Co6 Ge1 Zn1 in P4/mmm, no spin | HSE06 hybrid DFT | volume: 10.7 Å^3/atom
Co1 Mo1 Pt2 in Pmm2, spins parallel | AM05 | volume: 13.9 Å^3/atom
HgCd4S5 in I-4 | PET-OMat-S+D3(BJ) (machine-learned potential) | Hill shear modulus: 16.41 GPa | isotropic Young's modulus in the Voigt–Reuss–Hill (VRH) scheme: 44.96 GPa | C$_{11}$: 75.22 GPa | C$_{12}$: 46.12 GPa | C$_{13}$: 51.69 GPa | C$_{33}$: 69.58 GPa
Mg3GeS2Se2 in Cmmm | r2SCAN meta-GGA | threshold energy for strong absorption (10 per micrometer): 2.576 eV | reflectance (589 nm): 29.59 % | index of refraction n for 589 nm light: 3.386 | Im(ñ) at 589 nm: 0.017 | index of refraction n for 193 nm light: 2.109 | Im(ñ) at 193 nm: 2.089
CsSbTe2 in R3m, +1.2% shear strain between [0001] and [11-20] | DD-RSH-CAM | calculated smallest valence-to-conduction band gap at the same k-point: 1.632 eV
Fe5 Mn4 Si3 in Imm2 | SevenNet-0 (machine-learned potential) | volume: 11.1 Å^3/atom
B2 yttrium antimonide | DFT (PBEsol) | density of states N(E) averaged over approximately E$_F$ ± 0.2 eV: 0.917 states/eV per atom
ScCu2Zn in P4/mmm | r2SCAN meta-GGA | E$_{form}$: -0.19 eV atom⁻¹
As1 B3 Ga1 N3 in P3m1 | vdW-DF-cx | volume: 9.3 Å^3/atom
C3 Nb5 Se6 Ta1 in Cm | HSE06+D3(BJ) | volume: 16.1 Å^3/atom
O8 Ti3 Zr1 in Pm, +2.4% uniaxial strain along [010], other dimensions held | DFT (PBEsol) (remark: doubtful) | m$_e$*: 3.12 mₑ
Ag1 Cd1 Cu1 Y1 in F-43m | WC | E$_{form}$: -0.26 eV atom⁻¹
B2 Ce1 Co3 in P6/mmm, +2% biaxial strain in the (0001) plane | GAM | density of states N(E) averaged over approximately E$_F$ ± 0.2 eV: 0.817 states/eV per atom | strain energy: 7.879 meV atom⁻¹ | mean in-plane stress (negative in compression): 5.686 GPa
Fe2 Nb1 S9 Sr3 in P-3m1 | r2SCAN meta-GGA | a: 6.689 Å | cell parameter along the c axis: 8.268 Å | density ρ: 3.919 g cm⁻³ | average nearest-neighbor distance ⟨d$_{NN}$⟩: 2.558 Å
Co1 Fe1 Mn2 in Amm2, -1% biaxial strain in the (001) plane | DFT (PBEsol) | density of states N(E) averaged over approximately E$_F$ ± 0.2 eV: 1.277 states/eV per atom | strain energy: 3.872 meV atom⁻¹ | mean in-plane stress (negative in compression): -6.179 GPa
Ba1 Bi1 Cu1 S3 in P2$_1$/m, -0.75% uniaxial strain along [010] | r²SCAN+D3(BJ) | calculated smallest valence-to-conduction band gap at the same k-point: 1.214 eV
strontium hexaboride in Pm-3m | optB88-vdW | volume: 10.5 Å^3/atom
FeIr3 in Pm-3m | PBEsol+SOC | density of states N(E) averaged over approximately E$_F$ ± 0.4 eV: 1.082 states/eV per atom | maximum local spin moment: 2.252 μ_B | largest magnitude of the atomic orbital moment μ$_L$: 0.085 μ_B
Bi1 Hg2 In1 Sr1 in C2/m, +1% biaxial strain in the (010) plane | r2SCAN meta-GGA | strain energy: 0.922 meV atom⁻¹ | mean in-plane stress (negative in compression): 0.428 GPa
titanium diselenide in R-3m, +2.4% biaxial strain in the (0001) plane | DFT-LDA (remark: doubtful: the average over energy may be far from the value at the Fermi level itself, and can even change the other way) | density of states N(E) averaged over approximately E$_F$ ± 0.2 eV: 0.317 states/eV per atom
Na2MnF6 in P-31m | HSE06 hybrid DFT | calculated band gap: 5.30 eV
Nb2 S8 Sn1 V1 in Pmm2 | DFT-LDA (remark: doubtful) | net magnetic moment μ: 0.09 Bohr magnetons per atom
B4 Mn3 in Immm, at 16 GPa | DFT (PBEsol) | density of states N(E) averaged over approximately E$_F$ ± 0.2 eV: 0.619 states/eV per atom | spin polarization near E$_F$: 16.35 % | maximum local spin moment: 1.443 μ_B; vs experiment: B4 Mn3 (Immm) at ambient pressure: ordered moment 0.44 μB (powder, for Mn, Mn at 4(g) site, neutron diffraction)
Mn5In2Al in I4/mmm | DFT (PBEsol) | bulk modulus: 142 GPa
Bi2 Cl1 In1 S4 in C2/m | PET-OMAD-S (machine-learned potential) | bulk modulus: 51 GPa
Ag2 Ge1 O4 Pb1 in I222, at 4 GPa | mTASK | direction-averaged hole mass m$_h$ (harmonic mean): 0.898 mₑ
Au9Li2Cu in Cmmm | SevenNet-l3i5 (machine-learned potential) | E$_{form}$: -0.20 eV atom⁻¹
Li4 Lu1 Sc3 Te8 in C2/m | DFT (PBEsol) | m$_e$*: 0.33 mₑ
Au2 Cd1 S4 Sn1 in Pmn2$_1$ | DFT (PBEsol) | m$_e$*: 0.40 mₑ
Ag1 Cu1 Ge1 Hg1 Se4 in Ama2, +1.2% uniaxial strain along [100] | CHGNet 0.3.0 (machine-learned potential) | volume: 25.8 Å^3/atom
Al3 Co1 Ni1 in P3m1 | HSE06 hybrid DFT | bulk modulus: 149 GPa
Cd1 Sc2 Zr1 in P4/mmm, +2.25% biaxial strain in the (001) plane | DFT (PBEsol) | volume: 22.2 Å^3/atom